DFT results

We ran r2SCAN+rVV10 on cubic In4 S1 Se3 (No. 221) and found that its average volume per atom is 24 Å^3/atom.
When the monoclinic O2 Si1 (010) surface (No. 9) (slab thickness = 4.4 Å) is calculated with HSE06@PBE, the electron affinity (EA) is 2.3 eV. In experiments on O2 Si1 (phase not stated), the electron affinity is 0.9 eV.